Calculated properties

DFT-r2SCAN predicts that ZrHfO4 (space group Pc) has a mean distance from Hf to its 5 nearest neighbours of 2.101 Å.

DFT-PBE gives monoclinic Hf2In2O7 (space group C2/m) a mean distance from Hf to its 5 nearest neighbours of 2.044 Å.